First-principles data

PdTa₂Se₆ [C2/m]; r2SCAN+rVV10; density of states N(E) averaged over approximately E_F ± 0.4 eV: 0.158 states/eV per atom
Ti3CN2 [P-3m1]; PBE; density of states N(E) averaged over approximately E_F ± 0.4 eV: 0.364 states/eV per atom
MoN [P6₃/mmc], neutral O at an interstitial site, 32-site supercell; PBE; density of states N(E) averaged over approximately E_F ± 0.4 eV: 0.362 states/eV per atom
Ge₂SiC [P3m1]; PBE; density of states N(E) averaged over approximately E_F ± 0.4 eV: 0.162 states/eV per atom
W₃Si₄Ge₂ [Fmm2]; PBE; density of states N(E) averaged over approximately E_F ± 0.4 eV: 0.184 states/eV per atom; E_mix (ref. WSi₂ and WGe₂, both I4/mmm): 24.33 meV atom⁻¹
beta-WP₂, neutral P vacancy (5-fold site), 36-site supercell; PBEsol; density of states N(E) averaged over approximately E_F ± 0.4 eV: 0.326 states/eV per atom
Co₂SrP₂ [I4/mmm]; PBE; density of states N(E) averaged over approximately E_F ± 0.4 eV: 0.697 states/eV per atom; electron spin polarization in an energy window around E_F: 15.68 %; max. atomic spin moment m_s: 0.318 Bohr magnetons
Sc2AlRu3 [P-3m1]; PBEsol; density of states N(E) averaged over approximately E_F ± 0.4 eV: 0.874 states/eV per atom
A15 Ta₃Sb, Ge replacing Sb, substituted fraction x = 1/8; PBE; density of states N(E) averaged over approximately E_F ± 0.4 eV: 0.518 states/eV per atom
FeAl2B6 [C2/m], neutral B vacancy (site 1 of 3), 27-atom cell; optB88-vdW; density of states N(E) averaged over approximately E_F ± 0.4 eV: 0.310 states/eV per atom; electron spin polarization in an energy window around E_F: -7.46 %; total spin moment per cell: 4.845 Bohr magnetons; max. atomic spin moment m_s: 1.679 Bohr magnetons
TiGa3O6 [R3]; PBE (remark: doubtful); density of states N(E) averaged over approximately E_F ± 0.4 eV: 0.321 states/eV per atom; electron spin polarization in an energy window around E_F: 90.92 %
orthorhombic OsB₂, C replacing B, dopant: C, 12.5%; PBEsol; density of states N(E) averaged over approximately E_F ± 0.4 eV: 0.259 states/eV per atom
ordered Sn₀.₂₅Ge₀.₃₇₅Si₀.₃₇₅ [Pm]; r2SCAN; density of states N(E) averaged over approximately E_F ± 0.4 eV: 0.060 states/eV per atom
WNbSe₃Te [P3m1]; r2SCAN+rVV10 (remark: doubtful: the average over energy may be far from the value at the Fermi level itself, and can even change the other way); density of states N(E) averaged over approximately E_F ± 0.4 eV: 0.454 states/eV per atom
InGa2SbBi2 [P3m1], neutral Bi vacancy (next to 3 Ga and 1 In), 24-atom cell; LDA; density of states N(E) averaged over approximately E_F ± 0.4 eV: 0.235 states/eV per atom
Sn₂GeC₃Si₄ [Cm]; MS2; density of states N(E) averaged over approximately E_F ± 0.4 eV: 0.188 states/eV per atom